Simulation summary

DFT (LDA) run on CuAgAl2Se2Te2 in P1 finished: ΔH_mix relative to CuAlSeTe (Cc) and AgAlSeTe (Cc) = 5.322 meV/atom, harmonic average of the effective mass of holes over crystal directions = 0.261 mₑ